Relaxed structures from a DFT study of these cases:
- Cu on Ga's site with added H near the interface of amorphous HfO2 on amorphous InGaZnO4
- Cu on Ga's site near the interface of amorphous HfO2 on amorphous InGaZnO4

They can include metastable forms and reference structures, such as a clean host or a free molecule. Learned potentials proposed many of the starting structures, and made any amorphous part.

A periodic cell (CuGa19HHf40In20O160Zn20, charge -1), relaxed in r2SCAN:
261
Lattice="11 0 0 0 11 0 0 0 26.3517" pbc="T T T"
O 7.853 1.056 0.073
O 6.036 8.388 0.119
In 1.721 9.307 0.235
O 4.371 5.696 0.432
O 5.181 0.068 0.459
Ga 0.847 4.333 0.723
O 3.426 8.25 0.669
In 9.518 2.147 0.906
O 10.351 5.579 0.864
Zn 5.241 2.01 1.004
O 0.207 7.941 1.127
O 7.608 9.773 1.541
Zn 6.958 7.476 1.601
O 7.16 5.403 1.713
In 4.837 9.544 1.819
O 0.73 10.279 1.843
In 1.86 1.031 1.901
In 9.679 9.548 1.863
O 0.733 2.833 1.985
O 1.829 5.358 1.989
Zn 7.263 0.579 2.111
O 3.639 2.136 2.173
Ga 8.985 5.49 2.217
In 3.64 6.569 2.219
O 8.767 7.435 2.299
O 6.606 2.39 2.386
Ga 0.651 6.765 2.491
O 9.209 3.642 2.644
O 9.258 0.824 2.65
O 5.347 7.725 2.799
O 3.188 10.435 2.807
Zn 2.938 3.751 2.894
Zn 6.214 4.18 2.97
O 1.987 7.818 3.14
O 5.819 10.825 3.415
O 4.5 4.832 3.467
O 10.445 5.909 3.63
Ga 1.616 9.609 3.575
Zn 4.216 0.928 3.694
In 0.081 3.822 3.805
Zn 8.159 2.428 3.892
O 10.316 9.251 3.919
O 1.206 0.589 4.095
In 9.095 7.568 4.517
In 10.167 0.323 4.605
O 1.975 3.963 4.575
O 7.648 5.941 4.567
In 5.772 7.141 4.777
O 3.661 6.749 4.927
Ga 6.778 10.333 4.878
O 6.758 3.262 5.037
O 7.269 8.614 4.978
O 8.123 0.636 5.217
O 10.139 2.577 5.168
O 3.731 1.73 5.365
O 2.08 9.418 5.43
In 3.641 4.737 5.568
Ga 7.244 4.781 5.955
In 2.017 0.583 6.089
Zn 5.423 2.107 6.054
Ga 2.964 7.947 6.087
O 5.939 0.011 6.39
O 5.62 5.586 6.358
O 9.866 7.47 6.471
O 10.926 10.693 6.492
O 4.728 8.421 6.682
Zn 0.359 8.75 6.758
Ga 10.604 2.952 6.925
Ga 7.726 0.903 7.079
O 0.081 4.675 7.282
O 1.733 7.287 7.25
O 8.312 4.853 7.462
Ga 9.801 6.002 7.53
Ga 4.813 10.049 7.547
O 0.972 1.851 7.595
O 3.264 4.327 7.578
O 6.485 2.22 7.67
O 3.135 10.793 7.719
O 9.181 2.075 7.772
Zn 5.485 6.964 7.774
Zn 1.726 5.508 8.048
O 8.439 10.486 8.005
In 10.363 0.283 8.488
O 7.056 7.319 8.844
O 0.637 9.475 8.771
In 7.835 3.336 9.008
Zn 2.006 2.154 9.141
O 5.675 10.432 9.116
Zn 5.519 1.372 9.28
Ga 4.165 4.376 9.282
O 4.571 6.206 9.265
O 10.377 6.533 9.253
Ga 2.413 9.945 9.265
In 7.644 9.186 9.364
O 3.626 8.647 9.495
O 3.944 2.499 9.551
O 6.103 4.259 10.037
O 2.333 5.383 10
Ga 0.048 8.186 9.984
O 2.142 0.394 10.327
O 7.102 1.804 10.293
Ga 3.206 7.103 10.409
O 9.965 0.803 10.455
O 9.165 3.904 10.513
In 6.36 6.295 10.557
O 9.463 8.822 10.555
Ga 9.678 5.655 10.739
O 1.391 2.719 10.915
Cu 4.936 10.029 10.913
O 1.515 7.915 11.065
O 7.058 9.596 11.299
In 8.136 0.459 11.465
Zn 0.567 0.588 11.549
In 3.367 1.795 11.566
Ga 1.703 4.409 11.566
O 8.206 6.381 11.562
Zn 6.502 3.098 11.822
O 4.627 6.821 11.808
O 3.541 4.043 11.94
O 0.035 5.234 11.899
O 5.285 1.647 12.381
In 9.751 3.181 12.441
In 8.687 8.51 12.53
O 4.259 9.638 12.621
O 0.389 9.998 12.653
O 7.955 2.121 12.932
Ga 4.441 5.303 12.858
Ga 1.125 8.36 12.939
O 6.174 4.59 13.13
O 10.854 1.632 13.217
H 5.133 1.778 13.333
O 10.461 7.497 13.338
Zn 5.536 8.44 13.254
O 8.469 10.559 13.334
O 2.687 1.044 13.367
O 1.337 3.994 13.546
O 2.078 6.753 13.462
Zn 7.754 5.834 13.627
O 7.181 7.671 13.663
O 9.424 4.638 13.954
Hf 0.28 5.741 14.083
Zn 3.333 10.333 14.128
Zn 10.366 10.787 14.058
Hf 1.489 2.21 14.425
O 4.246 5.535 14.694
Hf 7.615 0.966 14.751
O 1.9 8.898 14.775
O 5.74 2.314 15.094
O 4.745 8.268 15.185
Hf 3.034 7.175 15.275
Hf 5.694 4.297 15.366
O 0.771 0.378 15.58
O 7.367 5.278 15.618
O 6.186 10.896 15.749
O 9.096 10.953 15.687
O 8.595 2.437 15.761
O 2.976 2.675 15.83
O 1.688 5.671 15.847
O 0.229 2.902 15.906
O 10.248 6.087 15.868
O 3.502 10.727 16.059
Hf 9.198 4.373 16.16
Hf 4.567 1.327 16.518
Hf 10.183 1.283 16.717
Hf 5.789 9.104 16.698
Hf 1.333 9.757 16.709
O 7.504 8.19 16.889
O 2.417 7.887 17.149
O 10.815 8.326 17.125
O 5.424 4.34 17.319
Hf 1.803 3.431 17.416
Hf 0.607 6.461 17.422
O 10.875 4.385 17.645
O 5.06 7.444 17.837
O 8.301 4.708 17.93
O 10.502 10.652 17.948
O 5.855 1.516 18.06
Hf 6.719 6.171 18.134
Hf 9.037 8.867 18.102
O 3.474 2.36 18.279
O 2.302 10.304 18.33
O 9.317 2.053 18.379
O 1.028 1.949 18.465
O 2.111 5.207 18.549
O 5.127 9.937 18.535
O 7.965 10.483 18.645
Hf 3.543 8.544 18.996
Hf 5.228 3.278 19.146
O 8.1 7.269 19.149
Hf 9.797 3.881 19.302
O 10.58 6.163 19.302
Hf 2.538 0.892 19.65
Hf 9.605 0.5 19.701
O 5.809 5.372 19.681
O 1.651 7.824 19.688
Hf 6.282 0.274 19.765
O 9.955 8.894 19.995
O 6.835 2.577 20.182
O 4.54 1.299 20.373
Hf 1.372 5.811 20.359
O 8.59 4.875 20.518
O 0.476 0.234 20.614
O 4.249 7.636 20.646
O 2.962 9.973 20.615
O 0.436 4.054 20.679
O 9.637 2.308 20.824
O 4.163 3.864 20.782
Hf 9.244 6.792 20.857
O 8.062 0.236 21.003
Hf 0.775 9.166 21.032
O 2.252 2.039 21.358
O 5.957 9.932 21.455
Hf 4.662 5.751 21.579
Hf 7.579 3.574 21.756
O 0.142 7.044 21.75
Hf 0.366 2.286 21.882
O 7.878 7.846 21.873
O 2.536 5.961 21.977
Hf 4.151 9.244 22.246
Hf 4.12 2.358 22.306
O 6.491 5.216 22.273
Hf 7.861 9.798 22.423
O 2.051 8.711 22.6
O 10.044 9.576 22.569
O 4.005 0.244 22.837
O 6.157 2.455 22.878
O 8.922 5.606 22.867
O 5.061 7.394 23.086
O 4.126 4.303 23.203
O 8.706 2.89 23.311
O 0.581 0.834 23.449
Hf 1.508 6.976 23.443
O 0.4 3.427 23.528
Hf 7.237 6.716 23.556
O 8.492 0.111 24.044
O 7.224 8.761 24.134
O 3.244 2.139 24.292
Hf 9.656 4.439 24.381
Hf 10.381 10.425 24.379
O 3.944 9.274 24.508
O 6.101 0.315 24.558
Hf 7.285 2.01 24.593
O 0.076 6.036 24.597
O 2.929 6.345 24.701
Hf 4.105 0.252 24.863
O 5.876 5.838 24.88
O 0.593 8.637 24.887
Hf 1.179 2.066 25.001
Hf 3.969 4.343 25.168
O 8.475 6.356 25.26
Hf 4.565 7.417 25.307
O 8.197 3.623 25.644
O 5.538 3.059 25.734
Hf 7.242 10.03 25.801
O 10.781 0.801 25.927
O 10.717 3.326 25.928
Hf 10.138 7.279 25.873
O 9.283 9.252 25.92
O 2.23 3.694 26.009
O 2.363 0.384 26.104
Zn 6.783 4.819 26.27

A periodic cell (CuGa19HHf40In20O160Zn20, net moment 1 μB), relaxed in r2SCAN:
261
Lattice="11 0 0 0 11 0 0 0 26.3517" pbc="T T T"
O 7.848 1.048 0.07
O 6.035 8.395 0.119
In 1.718 9.314 0.231
O 4.378 5.698 0.432
O 5.174 0.079 0.461
Ga 0.862 4.339 0.72
O 3.424 8.257 0.665
In 9.509 2.167 0.884
O 10.371 5.597 0.884
Zn 5.231 2.018 0.997
O 0.204 7.958 1.126
O 7.612 9.774 1.543
Zn 6.962 7.49 1.598
O 7.166 5.418 1.706
In 4.834 9.554 1.814
O 0.732 10.29 1.847
In 1.865 1.041 1.894
In 9.682 9.557 1.857
O 0.747 2.845 1.988
O 1.837 5.362 1.994
Zn 7.257 0.589 2.089
O 3.644 2.149 2.187
Ga 8.988 5.505 2.223
In 3.633 6.588 2.196
O 8.768 7.446 2.311
O 6.601 2.407 2.377
Ga 0.646 6.768 2.482
O 9.248 0.855 2.647
O 9.215 3.659 2.637
O 5.343 7.734 2.795
O 3.189 10.441 2.814
Zn 2.942 3.768 2.899
Zn 6.196 4.199 2.933
O 1.984 7.82 3.141
O 5.824 10.838 3.411
O 4.503 4.867 3.484
O 10.45 5.922 3.642
Ga 1.614 9.612 3.57
Zn 4.214 0.931 3.696
In 0.089 3.836 3.794
Zn 8.151 2.443 3.851
O 10.308 9.275 3.923
O 1.207 0.604 4.094
In 9.098 7.587 4.518
In 10.17 0.35 4.592
O 1.98 3.973 4.588
O 7.654 5.958 4.566
In 5.773 7.137 4.757
Ga 6.793 10.344 4.863
O 6.773 3.272 5.033
O 3.663 6.785 4.97
O 7.259 8.62 5.003
O 8.134 0.649 5.214
O 10.159 2.604 5.175
O 3.733 1.719 5.382
O 2.058 9.427 5.436
In 3.635 4.768 5.569
Ga 7.254 4.794 5.944
Zn 5.436 2.138 6.019
In 2.003 0.603 6.081
Ga 2.968 7.987 6.121
O 5.95 0.05 6.37
O 5.629 5.596 6.363
O 9.885 7.498 6.475
O 10.923 10.722 6.502
O 4.714 8.457 6.746
Zn 0.36 8.787 6.76
Ga 10.617 2.999 6.92
Ga 7.738 0.947 7.06
O 0.085 4.718 7.324
O 1.771 7.38 7.357
O 8.312 4.89 7.46
Ga 9.795 6.04 7.544
Ga 4.82 10.12 7.509
O 0.974 1.88 7.595
O 3.254 4.382 7.584
O 6.487 2.251 7.655
O 3.107 10.769 7.719
O 9.185 2.12 7.764
Zn 5.512 6.973 7.762
O 8.432 10.538 8.021
Zn 1.727 5.565 8.068
In 10.36 0.343 8.478
O 0.609 9.52 8.823
O 7.053 7.351 8.864
In 7.827 3.376 8.993
Zn 2.012 2.217 9.125
O 5.641 10.47 9.113
Zn 5.521 1.435 9.257
Ga 4.169 4.439 9.263
O 4.527 6.312 9.264
O 10.324 6.593 9.276
In 7.643 9.219 9.349
Ga 2.377 9.989 9.272
O 3.94 2.545 9.544
O 3.644 8.819 9.822
O 6.065 4.309 9.971
O 2.34 5.41 10.022
Ga 10.991 8.232 10.024
O 2.175 0.44 10.345
O 7.106 1.845 10.282
O 9.971 0.828 10.456
O 9.133 3.924 10.526
Ga 3.186 7.122 10.475
In 6.345 6.312 10.564
O 9.398 8.886 10.602
Ga 9.659 5.667 10.751
O 1.36 2.771 10.886
Cu 5.011 9.785 10.879
O 1.462 7.888 11.074
O 6.931 9.678 11.264
In 8.14 0.478 11.447
Zn 0.574 0.567 11.544
In 3.31 1.896 11.567
Ga 1.683 4.445 11.574
O 8.19 6.409 11.568
Zn 6.494 3.066 11.837
O 4.628 6.81 11.83
O 0.016 5.247 11.904
O 3.52 4.055 11.959
O 5.264 1.543 12.224
In 9.766 3.165 12.43
In 8.708 8.492 12.587
O 4.335 9.575 12.633
O 0.374 9.968 12.632
O 7.951 2.097 12.931
Ga 4.445 5.293 12.874
Ga 1.119 8.336 12.959
O 6.172 4.562 13.095
H 5.115 1.518 13.183
O 10.866 1.607 13.194
O 8.458 10.528 13.291
O 2.711 1.029 13.352
O 10.46 7.482 13.367
Zn 5.558 8.388 13.371
O 1.315 3.963 13.536
O 2.079 6.718 13.454
Zn 7.76 5.791 13.629
O 7.216 7.643 13.703
O 9.427 4.608 13.948
Zn 10.37 10.777 14.043
Hf 0.276 5.71 14.098
Zn 3.337 10.307 14.106
Hf 1.496 2.18 14.432
O 4.262 5.519 14.703
O 1.916 8.88 14.748
Hf 7.615 0.943 14.752
O 5.742 2.273 15.068
O 4.746 8.238 15.221
Hf 3.03 7.147 15.28
Hf 5.69 4.253 15.375
O 0.782 0.362 15.565
O 7.366 5.226 15.594
O 9.116 10.932 15.648
O 6.196 10.857 15.739
O 8.588 2.406 15.767
O 2.981 2.666 15.818
O 1.684 5.647 15.842
O 0.225 2.884 15.894
O 10.241 6.057 15.872
O 3.502 10.712 16.035
Hf 9.195 4.342 16.166
Hf 4.568 1.304 16.508
Hf 10.188 1.261 16.713
Hf 5.805 9.081 16.73
Hf 1.33 9.737 16.709
O 7.51 8.148 16.901
O 2.412 7.868 17.137
O 10.816 8.3 17.119
O 5.421 4.307 17.317
Hf 1.804 3.412 17.415
Hf 0.602 6.437 17.43
O 10.874 4.359 17.645
O 8.297 4.69 17.929
O 5.062 7.421 17.853
O 10.51 10.627 17.929
O 5.851 1.489 18.047
Hf 9.043 8.834 18.114
Hf 6.726 6.153 18.155
O 3.471 2.339 18.269
O 2.307 10.283 18.317
O 1.026 1.921 18.445
O 9.322 2.029 18.373
O 2.11 5.189 18.544
O 5.127 9.918 18.538
O 7.968 10.456 18.63
Hf 3.545 8.519 19.001
Hf 5.22 3.249 19.145
O 8.101 7.246 19.168
Hf 9.8 3.858 19.306
O 10.578 6.145 19.305
Hf 2.539 0.87 19.645
Hf 9.614 0.474 19.695
O 5.813 5.34 19.688
O 1.652 7.803 19.68
Hf 6.287 0.26 19.764
O 9.961 8.889 19.994
O 6.833 2.542 20.17
O 4.539 1.284 20.363
Hf 1.376 5.793 20.362
O 8.595 4.848 20.526
O 0.485 0.215 20.605
O 4.251 7.617 20.65
O 2.964 9.954 20.607
O 0.438 4.035 20.674
O 9.644 2.28 20.818
O 4.162 3.846 20.782
Hf 9.248 6.766 20.879
O 8.068 0.217 20.989
Hf 0.781 9.149 21.03
O 2.252 2.024 21.347
O 5.96 9.925 21.453
Hf 4.666 5.733 21.585
Hf 7.56 3.55 21.744
O 0.153 7.033 21.748
Hf 0.369 2.268 21.878
O 7.877 7.841 21.867
O 2.539 5.945 21.979
Hf 4.155 9.233 22.246
Hf 4.114 2.344 22.303
O 6.501 5.204 22.278
Hf 7.864 9.79 22.42
O 2.058 8.699 22.598
O 10.047 9.569 22.568
O 4.003 0.233 22.832
O 6.151 2.433 22.87
O 8.945 5.635 22.865
O 5.068 7.387 23.087
O 4.134 4.294 23.202
O 8.691 2.903 23.304
O 0.588 0.827 23.447
Hf 1.515 6.966 23.444
O 0.395 3.419 23.519
Hf 7.244 6.713 23.554
O 8.493 0.111 24.038
O 7.234 8.752 24.135
O 3.243 2.13 24.286
Hf 9.663 4.437 24.371
Hf 10.382 10.424 24.374
O 3.945 9.269 24.505
O 6.101 0.304 24.557
Hf 7.278 2.004 24.591
O 0.085 6.03 24.603
O 2.939 6.338 24.7
Hf 4.104 0.246 24.858
O 5.884 5.835 24.88
O 0.594 8.636 24.884
Hf 1.182 2.07 24.998
Hf 3.981 4.343 25.167
O 8.482 6.336 25.267
Hf 4.571 7.417 25.301
O 5.55 3.055 25.724
O 8.22 3.603 25.656
Hf 7.248 10.026 25.797
O 10.775 0.812 25.922
O 10.731 3.344 25.925
Hf 10.143 7.278 25.87
O 9.286 9.252 25.917
O 2.246 3.688 26.011
O 2.362 0.386 26.105
Zn 6.818 4.829 26.257

A periodic cell (CuGa19HHf40In20O160Zn20, net moment 1 μB), relaxed in r2SCAN:
261
Lattice="11 0 0 0 11 0 0 0 26.3517" pbc="T T T"
O 7.831 1.051 0.074
O 6.019 8.392 0.124
In 1.711 9.312 0.221
O 4.358 5.704 0.436
O 5.168 0.075 0.453
Ga 0.843 4.341 0.714
O 3.416 8.261 0.673
In 9.496 2.165 0.895
O 10.344 5.585 0.872
Zn 5.236 2.012 1.006
O 0.206 7.95 1.12
O 7.603 9.772 1.544
Zn 6.965 7.506 1.61
O 7.159 5.426 1.717
In 4.832 9.558 1.819
O 0.737 10.286 1.84
In 1.867 1.04 1.896
In 9.682 9.568 1.859
O 0.741 2.844 1.978
O 1.828 5.368 1.978
Zn 7.266 0.59 2.096
O 3.645 2.146 2.18
Ga 8.98 5.503 2.232
In 3.638 6.593 2.217
O 8.778 7.45 2.301
O 6.607 2.404 2.387
Ga 0.65 6.773 2.481
O 9.261 0.832 2.636
O 9.205 3.652 2.652
O 5.351 7.744 2.804
O 3.196 10.45 2.817
Zn 2.929 3.77 2.862
Zn 6.208 4.195 2.948
O 1.984 7.82 3.146
O 5.829 10.845 3.404
O 4.5 4.851 3.455
O 10.452 5.922 3.634
Ga 1.619 9.617 3.565
Zn 4.229 0.948 3.704
In 0.091 3.836 3.788
Zn 8.144 2.447 3.89
O 10.328 9.278 3.92
O 1.222 0.61 4.088
In 9.12 7.59 4.514
In 10.19 0.354 4.597
O 1.987 3.974 4.562
O 7.665 5.967 4.56
In 5.8 7.165 4.775
Ga 6.822 10.359 4.842
O 3.689 6.786 4.933
O 7.294 8.638 4.991
O 6.76 3.28 5.059
O 8.157 0.661 5.215
O 10.179 2.601 5.171
O 3.759 1.73 5.394
O 2.09 9.433 5.421
In 3.663 4.761 5.515
Ga 7.271 4.806 5.948
In 2.036 0.601 6.076
Zn 5.439 2.129 6.117
Ga 2.99 7.981 6.089
O 5.977 0.04 6.348
O 5.65 5.616 6.369
O 9.916 7.499 6.467
O 10.968 10.719 6.495
O 4.737 8.442 6.729
Zn 0.394 8.783 6.757
Ga 10.656 2.995 6.913
Ga 7.755 0.92 7.083
O 0.138 4.713 7.309
O 1.807 7.374 7.333
O 8.376 4.873 7.426
O 3.308 4.401 7.527
Ga 9.846 6.029 7.521
Ga 4.861 10.117 7.482
O 1.016 1.878 7.593
O 9.237 2.093 7.747
O 6.515 2.186 7.719
O 3.147 10.743 7.711
Zn 5.474 6.965 7.792
O 8.502 10.508 8.007
Zn 1.776 5.557 8.063
In 10.416 0.347 8.472
O 0.648 9.501 8.815
O 7.035 7.327 8.867
In 7.9 3.348 8.972
Zn 2.079 2.196 9.115
Ga 4.357 4.346 9.097
O 5.744 10.395 9.062
O 4.508 6.245 9.306
O 10.328 6.618 9.261
In 7.731 9.162 9.312
Ga 2.414 9.98 9.264
O 3.979 2.546 9.46
Zn 5.592 1.357 9.568
O 6.156 4.315 9.785
O 3.67 8.79 9.827
O 2.193 5.512 10.016
Ga 0.031 8.228 10.026
O 2.222 0.427 10.332
O 7.321 1.847 10.305
O 10.055 0.791 10.466
O 9.266 3.903 10.462
Ga 3.162 7.089 10.457
In 6.363 6.255 10.551
O 9.444 8.877 10.631
Ga 9.711 5.653 10.725
Cu 5.127 9.659 10.748
O 1.407 2.746 10.889
O 1.489 7.941 11.11
O 6.985 9.606 11.237
In 8.233 0.398 11.448
Zn 0.653 0.568 11.545
Ga 1.698 4.447 11.514
O 8.213 6.35 11.54
In 3.361 1.906 11.576
O 5.259 1.212 11.723
O 3.555 4.091 11.864
O 0.041 5.252 11.918
O 4.654 6.88 11.871
Zn 6.411 2.777 11.996
In 9.77 3.123 12.374
In 8.706 8.44 12.597
H 4.929 10.728 12.614
O 4.529 9.815 12.687
O 0.475 10.005 12.683
Ga 4.459 5.29 12.841
O 7.992 2.026 12.967
O 6.147 4.46 13.02
Ga 1.099 8.332 12.984
O 10.923 1.627 13.202
O 8.511 10.47 13.305
O 2.782 1.001 13.384
O 10.463 7.469 13.375
Zn 5.547 8.297 13.367
O 1.412 3.981 13.504
Zn 7.756 5.692 13.535
O 2.07 6.749 13.511
O 7.21 7.549 13.663
O 9.44 4.561 13.913
Hf 0.286 5.665 14.075
Zn 10.441 10.793 14.057
Zn 3.206 10.314 14.265
Hf 1.566 2.209 14.403
O 4.254 5.527 14.661
Hf 7.72 0.934 14.791
O 1.899 8.891 14.817
O 5.864 2.281 15.111
O 4.688 8.24 15.136
Hf 2.998 7.117 15.334
Hf 5.648 4.242 15.367
O 7.33 5.202 15.507
O 0.907 0.359 15.632
O 9.274 10.973 15.645
O 8.699 2.414 15.803
O 3.085 2.701 15.793
O 10.239 6.041 15.829
O 6.363 10.842 15.779
O 0.354 2.898 15.871
O 1.685 5.571 15.877
Hf 9.126 4.379 16.145
O 3.803 10.638 16.107
Hf 4.645 1.356 16.513
Hf 5.654 9.161 16.701
Hf 10.312 1.329 16.764
Hf 1.147 9.676 16.794
O 7.354 8.15 16.959
O 2.266 7.837 17.158
O 10.666 8.242 17.153
O 5.405 4.338 17.311
Hf 1.835 3.447 17.376
Hf 0.53 6.397 17.43
O 10.814 4.326 17.627
O 4.899 7.431 17.784
O 8.23 4.755 17.898
O 10.492 10.612 17.948
O 5.858 1.51 18.077
Hf 6.634 6.213 18.136
Hf 8.925 8.821 18.144
O 1.025 1.9 18.342
O 3.465 2.369 18.27
O 2.268 10.268 18.285
O 9.312 2.022 18.393
O 2.053 5.195 18.555
O 5.098 9.903 18.59
O 7.926 10.479 18.657
Hf 3.471 8.521 19.009
Hf 5.203 3.283 19.164
O 8.018 7.255 19.198
Hf 9.743 3.869 19.304
O 10.522 6.13 19.302
Hf 2.513 0.873 19.623
Hf 9.551 0.476 19.709
O 5.729 5.397 19.677
O 1.59 7.816 19.709
Hf 6.24 0.25 19.793
O 9.895 8.88 20.006
O 6.805 2.59 20.194
O 4.509 1.294 20.364
Hf 1.321 5.798 20.373
O 8.531 4.861 20.507
O 0.437 0.231 20.589
O 2.915 9.979 20.602
O 0.391 4.027 20.652
O 4.198 7.638 20.657
O 9.592 2.293 20.837
O 4.13 3.857 20.788
Hf 9.199 6.763 20.883
O 8.018 0.23 21.018
Hf 0.713 9.165 21.051
O 2.217 2.027 21.319
O 5.925 9.918 21.474
Hf 4.62 5.75 21.59
Hf 7.547 3.57 21.777
O 0.098 7.02 21.759
Hf 0.334 2.265 21.873
O 7.855 7.84 21.892
O 2.494 5.946 21.98
Hf 4.107 9.238 22.249
Hf 4.083 2.352 22.303
O 6.455 5.217 22.27
Hf 7.827 9.792 22.441
O 2.013 8.703 22.593
O 10.029 9.575 22.564
O 3.972 0.239 22.83
O 6.117 2.45 22.88
O 8.886 5.583 22.859
O 5.029 7.392 23.09
O 4.094 4.303 23.205
O 8.663 2.885 23.337
O 0.565 0.825 23.44
O 0.367 3.417 23.514
Hf 1.48 6.97 23.452
Hf 7.206 6.707 23.561
O 8.472 0.092 24.052
O 7.197 8.747 24.146
O 3.217 2.132 24.28
Hf 9.632 4.431 24.389
Hf 10.362 10.423 24.382
O 6.083 0.302 24.547
O 3.907 9.274 24.508
Hf 7.24 2.014 24.61
O 0.048 6.029 24.598
O 2.907 6.349 24.707
Hf 4.085 0.252 24.857
O 5.849 5.829 24.88
O 0.571 8.63 24.884
Hf 1.161 2.067 24.992
Hf 3.961 4.349 25.17
O 8.455 6.338 25.26
Hf 4.544 7.423 25.312
O 5.524 3.049 25.724
O 8.19 3.612 25.679
Hf 7.227 10.027 25.802
O 10.759 0.804 25.919
O 10.71 3.333 25.924
Hf 10.118 7.276 25.88
O 9.268 9.246 25.922
O 2.222 3.693 26.001
O 2.348 0.391 26.102
Zn 6.795 4.849 26.27
